formula; symmetry; case; method; computed band gap Eg [eV]
CaFeSn3; I4mm; (100) surface, 4.7 Å film; DFT-HSE06; 0.00